Calculated properties

1. Y6VO12 (R-3): DFT (r2SCAN) formation energy -3.49 eV per atom
2. BaGaAlTe4 (P4/nbm): r2SCAN+rVV10 formation energy -0.99 eV per atom